Computed values

DFT (r2SCAN) run on Ta₂NbVN₄ (#38) finished: energy of mixing from TaNbN2 and TaVN2 in the Amm2 structure = 13.73 meV/atom